N2H4 adsorbed on Ir(211) precovered with 1.6 hfac per nm², 1.82 nm² cell, hfac: hexafluoroacetylacetonate by rev-vdW-DF2 (remark: this method missed its lab check on clean surfaces) → adsorption energy E_ads (negative = bound) -2.77 eV
RhCl(CO)2 adsorbed on Rh(111) precovered with 11.9 Al per nm², 1.01 nm² cell by rev-vdW-DF2 (remark: this method missed its lab check on clean surfaces; a bond is so stretched that an adsorbate may be little more than its pieces; an adsorbed state may be short-lived; it may split as it lands; the search may have missed a lower arrangement of the layer) → adsorption energy E_ads (negative = bound) -4.12 eV, ΔΔE_ads vs. clean surface (positive = weaker binding) -0.54 eV
CH3 adsorbed on the Mo(321) surface precovered with 7.2 × 10^14 Cl atoms/cm², A = 1.11 nm² by optB88-vdW//rev-vdW-DF2 (remark: the same calculation in rev-vdW-DF2 missed its lab check on clean surfaces) → adsorption energy E_ads (negative = bound) -2.29 eV, ΔΔE_ads vs. clean surface (positive = weaker binding) 0.47 eV
Me3SiNMe2/bare TaC(100), intact molecule, surface coverage 0.78 nm^-2 by rev-vdW-DF2 (remark: the same calculation in r2SCAN+rVV10 missed its lab check) → adsorption energy (negative if bound) -1.11 eV
N2H4/m-HfO2(-111), hydroxylated (terminal OH: 2.3 nm⁻², bridging OH: 2.3 nm⁻², H2O: 2.3 nm⁻²), intact molecule, surface coverage 0.76 nm^-2 by RPBE-D3//r2SCAN+rVV10 (remark: not checked against measurements) → adsorption energy (negative if bound) -1.26 eV
CH3F adsorbed on Al-terminated Ni2Al3(10-11) by RPBE//rev-vdW-DF2 (remark: the same calculation in rev-vdW-DF2 missed its lab check) → adsorption energy E_ads (negative = bound) -0.01 eV, formation energy relative to CH4(g), HF(g) and H2(g) 1.20 eV
HBr on unpassivated amorphous Al2O3, intact molecule, surface coverage 0.90 nm^-2 by ωB97M-V//r2SCAN+rVV10 (remark: not checked against measurements; one small patch, and a learned potential made the glass; at best metastable, as a reacted form is lower in r2SCAN+rVV10) → adsorption energy (negative if bound) -0.59 eV
CH3NCH2 on aluminum-terminated D0₂₃-structured ZrAl3(110) by r2SCAN+rVV10//rev-vdW-DF2 (remark: the same calculation in rev-vdW-DF2 missed its lab check) → adsorption energy E_ads (negative = bound) -1.68 eV, formation energy relative to CH4(g), NH3(g) and H2(g) 1.81 eV
Si2H6 on the Si-terminated (110) surface of Mo3Si precovered with 5.9 I/nm², A = 1.35 nm² by optB88-vdW//rev-vdW-DF2 (remark: the same calculation in rev-vdW-DF2 missed its lab check on clean surfaces; it may split as it lands) → adsorption energy E_ads (negative = bound) -0.36 eV
Ta(NtBu)(NEt2)3 adsorbed on fluorinated rutile SnO2(110), with 4.7 terminal F and 4.7 bridging F per nm², intact molecule, surface coverage 0.58 nm^-2 by RPBE-D3//r2SCAN+rVV10 (remark: not checked against measurements; the gap nearly closes, so it's sensitive to the cell and method; depends on the slab's thickness) → adsorption energy (negative if bound) -2.67 eV
Al(CH3)3 adsorbed on Al-terminated RuAl(100) precovered with 1.9 chd per nm², 1.61 nm² cell, chd: 1,3-cyclohexadiene by RPBE//rev-vdW-DF2 (remark: the same calculation in rev-vdW-DF2 missed its lab check on clean surfaces) → adsorption energy E_ads (negative = bound) -0.22 eV
SiMe3Cl adsorbed on β-Si3N4(0001) with 6.0 Si-H and 6.0 NH per nm², coverage 0.67 per nm², intact by RPBE-D3//r2SCAN+rVV10 (remark: not checked against measurements) → adsorption energy (negative if bound) -0.53 eV
SiH2(NEt2)2 adsorbed on α-cristobalite SiO2(101) with 4.9 F per nm², intact molecule, surface coverage 0.61 nm^-2 by RPBE-D3//r2SCAN+rVV10 (remark: not checked against measurements) → adsorption energy (negative if bound) -0.54 eV
XeF2 on NH2/H-terminated Si(100)-(2×1), one of each per dimer, with the NH2 groups all on one side of the dimer row, intact molecule, surface coverage 0.85 nm^-2 by rev-vdW-DF2//r2SCAN+rVV10 (remark: not checked against measurements; at best metastable, as a reacted form is lower in r2SCAN+rVV10) → adsorption energy (negative if bound) -0.28 eV
pyridine/clean GaSb(110), intact molecule, surface coverage 0.63 nm^-2 by HSE06-D3//r2SCAN+rVV10 (remark: the same calculation in r2SCAN+rVV10 missed its lab check) → adsorption energy (negative if bound) -1.43 eV
SiCl4 adsorbed on Si-terminated CoSi2(111) precovered with 3.4 acac per nm², 1.49 nm² cell, acac: acetylacetonate by optB88-vdW//rev-vdW-DF2 (remark: the same calculation in rev-vdW-DF2 missed its lab check on clean surfaces; the surface itself rearranges; the layer rearranges into a lower form than its reference; the layer has a lower arrangement that the search missed) → adsorption energy E_ads (negative = bound) -0.50 eV